- amorphous WO3 with an OH density of 4.1 nm⁻², as a model of native W oxide, reaction O-[C5H13O2Si]* + MoO2Cl2 → O-MoOCl2(O[C5H13O2Si])* at a full inhibitor layer of trimethoxy(propyl)silane (bound by Si(nPr)(OMe)3 + H* → SiC5H13O2* + CH4O; 2.0 per nm²), less one molecule per cell,, A = 1.46 nm² per cell: ωB97M-V//r2SCAN+rVV10 (remark: not checked against measurements; one patch of a glass that a learned potential made) final-state energy with products adsorbed, relative to reactants at infinite separation 0.08 eV
- bare copper(111), H2O adsorbed on a full inhibitor layer of butyl(dimethylamino)dimethylsilane (bound by SiMe2(nBu)(NMe2) → SiC8H20N* + ½ H2; 1.3 per nm²), A = 1.48 nm² per cell: transition-state theory on rev-vdW-DF2//r2SCAN+rVV10 (remark: r2SCAN+rVV10 missed its lab check on layers' densities and losses) Arrhenius E_des for intact molecular desorption at 250 °C 0.27 eV, decadic logarithm of the molecular desorption rate constant in s⁻¹ at 150 °C 10.5, decadic logarithm of the molecular desorption rate constant in s⁻¹ at 250 °C 11.1, decadic logarithm of the molecular desorption rate constant in s⁻¹ at 350 °C 11.5, decadic logarithm of the molecular desorption rate constant in s⁻¹ at 450 °C 11.8
- amorphous HfO2 with 6.7 OH per nm², tricarbonyl(cycloheptatriene)molybdenum adsorbed, 1.19 nm² cell: ωB97M-V//r2SCAN+rVV10 (remark: not checked against measurements; one patch of a glass that a learned potential made) non-dissociative adsorption energy (negative if bound) -1.26 eV
- Cu2O(100) with 5.6 bridging OH per nm² (a model of copper's native oxide), carrying the product of Ru(C6H6)(chd) → C12H13Ru* + H* (by C-H scission, and then H2O leaves to the gas, taking the surface's OH with it), reaction Ru(chd)(C6H5)* + H2 → Ru(C6H5)(H2)* + chd (with the co-reactant's H-H bond parted), 1.43 nm² cell: r2SCAN+rVV10 (remark: not checked against measurements; a higher saddle may lie on the way; a lower path may exist; an unconfirmed saddle; the precursor's own reaction is doubtful; the saddle may be that of another motion) activation energy E_a referenced to the adsorbed state 1.22 eV, ΔE_TS (vs. separated reactants) 1.12 eV
- bare TiN(100), reaction RuCpEt(CO)2 → Ru(C5H5)Et(CO)* + CO* (RuCpEt(CO)2 = dicarbonyl(cyclopentadienyl)(ethyl)ruthenium) at a full inhibitor layer of acetylacetone (enol) (bound by Hacac → C5H7O2* + ½ H2; 3.4 per nm²), less one molecule per cell,, 1.78 nm² cell: optB88-vdW//r2SCAN+rVV10 (remark: not checked against measurements; an unconfirmed saddle; its electronic state is in doubt) activation energy E_a referenced to the adsorbed state 2.01 eV
- β-Si3N4(0001) terminated with 6.0 Cl/nm² and 6.0 NH/nm², reaction N-H* + HfCp(NMe2)3 → N-Hf(C5H5)(NMe2)2* + HNMe2 (HfCp(NMe2)3 = (cyclopentadienyl)tris(dimethylamido)hafnium), 1.50 nm² periodic slab, gas held at 10 Pa: transition-state theory on ωB97M-V//r2SCAN+rVV10 (remark: r2SCAN+rVV10 missed its lab check on sticking probabilities; a higher saddle may lie on the way; an unconfirmed saddle; an upper limit; the final products' energy is unknown; the product isn't quite the equation's; with estimated vibrations) log10(r_net / s⁻¹) per site at 150 °C, competing reactions neglected -38.9, log10(r_net / s⁻¹) per site at 250 °C, competing reactions neglected -32.7, log10(r_net / s⁻¹) per site at 350 °C, competing reactions neglected -28.5, log10(r_net / s⁻¹) per site at 450 °C, competing reactions neglected -25.4
- bare ruthenium(0001), reaction [C7H5O2]* + Ru(tmm)(CO)3 → [C7H5O2]Ru(tmm)(CO)2* + CO (Ru(tmm)(CO)3 = tricarbonyl(trimethylenemethane)ruthenium) at a full inhibitor layer of benzoic acid (bound by PhCOOH → C7H5O2* + ½ H2; 1.9 per nm²), 1.57 nm² periodic slab, gas held at 10 Pa: transition-state theory on rev-vdW-DF2//r2SCAN+rVV10 (remark: not checked against measurements; an unconfirmed saddle; with estimated vibrations) log10(r_net / s⁻¹) per site at 150 °C, competing reactions neglected -16.9, log10(r_net / s⁻¹) per site at 250 °C, competing reactions neglected -13.9, log10(r_net / s⁻¹) per site at 350 °C, competing reactions neglected -11.8
- bare platinum(111), reaction C4H10O3P* + H2O → BuPO3H2 + OH* at a full inhibitor layer of butylphosphonic acid (bound by BuPO3H2 → PC4H10O3* + ½ H2; 4.8 per nm²), 1.67 nm² periodic slab, gas held at 10 Pa: transition-state theory on optB88-vdW//r2SCAN+rVV10 (remark: r2SCAN+rVV10 missed its lab check on layers' densities and losses; a higher saddle may lie on the way) Arrhenius activation energy at 250 °C, relative to the adsorbed state 1.50 eV, log10(k/s⁻¹) from the adsorbed state at 250 °C -2.3, log10(k_rev/s⁻¹) at 250 °C 6.7, log10 of the reactive sticking probability at 250 °C -19.8
- amorphous MoO3 with 4.1 OH per nm² (a model of molybdenum's native oxide), carrying the product of O-H* + Mo(NtBu)2(NMe2)2 → O-Mo(NtBu)2(NMe2)* + HNMe2, reaction Mo(NtBu)2(NMe2)* + H2 → MoH(NtBu)(NHtBu)(NMe2)*, A = 1.46 nm² per cell: rev-vdW-DF2//r2SCAN+rVV10 (remark: not checked against measurements; from a constrained structure, not a true saddle; one patch of a glass that a learned potential made) activation energy E_a referenced to the adsorbed state 1.27 eV, ΔE_TS (vs. separated reactants) 1.17 eV
- bare cobalt(0001), dicarbonyl(cyclopentadienyl)cobalt adsorbed on a full inhibitor layer of acetylacetone (enol) (bound by Hacac → C5H7O2* + ½ H2; 2.7 per nm²), A = 1.47 nm² per cell: r2SCAN+rVV10 (remark: not checked against measurements) non-dissociative adsorption energy (negative if bound) -0.57 eV
- Si(100)-(2×1):OH,H (one pair per dimer, OH confined to one side of the dimer row), reaction Si-H* + MoCl5 → Si-MoCl4* + HCl, A = 1.18 nm² per cell: optB88-vdW//r2SCAN+rVV10 (remark: r2SCAN+rVV10 missed its lab check on barriers; a lower path may exist; a lower, reacted state exists; includes a surface proton's move) activation energy E_a referenced to the adsorbed state 1.51 eV
- bare Si0.5Ge0.5(100), with buckled dimers (p(2×2)) versus amorphous SiO2 with 4.1 OH per nm², initial uptake of SiCl4 with no inhibitor, precursor gas at 10 Pa: transition-state theory on optB88-vdW//r2SCAN+rVV10 (no better than guessing on published processes) (remark: r2SCAN+rVV10 missed its lab check on sticking probabilities; first steps on ideal surfaces, not a film's selectivity; one patch of a glass that a learned potential made; the limits are for a further step that takes 1 s or no time; the reference surface relaxed to a lower form; the slab has a lower form; this approach missed its lab check on selectivity; uptake on bare SiGe is rough) upper limit of log10 S at 600 °C (S = uptake rate on bare SiGe divided by that on SiO2) 4.3
- AlN(0001) with its topmost Al atoms 75% NH2-capped and 25% NH3-capped, following MoO2Br2 chemisorption via N-H* + MoO2Br2 → N-MoO2Br* + HBr, reaction MoO2Br* + H2 → MoHOBr(OH)*, 1.00 nm² periodic slab, gas held at 10 Pa: transition-state theory on optB88-vdW//r2SCAN+rVV10 (remark: not checked against measurements; the adsorbed and transition states count from slightly different forms of the surface; the polar slab has an unscreened field; the precursor's own reaction is doubtful; the reference surface relaxed to a lower form; with estimated vibrations) log10(k/s⁻¹) from the adsorbed state at 250 °C -3.9
- a-SiO2 with a surface OH coverage of 4.1 per nm², bis(ethylcyclopentadienyl)ruthenium adsorbed on a full inhibitor layer of benzoic acid (bound by PhCOOH + OH* → C7H5O2* + H2O; 3.4 per nm²), less one molecule per cell,, 1.45 nm² periodic slab, gas held at 10 Pa: transition-state theory on ωB97M-V//r2SCAN+rVV10 (remark: not checked against measurements; one patch of a glass that a learned potential made; the slab has a lower form; with estimated vibrations) log10 θ_mol,eq (fractional, non-reactive) at 250 °C -1.7
- bare tungsten(110), reaction Hf(MeCp)2Me2 → Hf(MeCp)Me2* + MeCp* (Hf(MeCp)2Me2 = dimethylbis(methylcyclopentadienyl)hafnium) at a full inhibitor layer of aniline (bound by aniline → C6H6N* + ½ H2; 2.7 per nm²), 1.48 nm² periodic slab, gas held at 10 Pa: transition-state theory on rev-vdW-DF2//r2SCAN+rVV10 (remark: not checked against measurements; from a constrained structure, not a true saddle; the inhibitors move aside, over an unknown barrier; with estimated vibrations) log10(k/s⁻¹) from the adsorbed state at 250 °C -42.2
- hydroxylated rutile-type SnO2(110) with 4.7 μ1-OH and 4.7 μ2-OH per nm², reaction O-H* + MoO2Cl2 → O-MoO2Cl* + HCl at a full inhibitor layer of (dimethylamino)trimethylsilane (bound by SiMe3(NMe2) + H* → SiC3H9* + C2H7N; 2.3 per nm²), 1.29 nm² periodic slab, gas held at 10 Pa: transition-state theory on HSE06-D3(BJ)//r2SCAN+rVV10 (remark: not checked against measurements; from a constrained structure, not a true saddle; sensitive to the slab's thickness; the products lie above the transition state; with estimated vibrations) Arrhenius activation energy at 400 °C, relative to the adsorbed state 0.58 eV, log10(k/s⁻¹) from the adsorbed state at 400 °C 8.2, log10 of the reactive sticking probability at 400 °C -7.3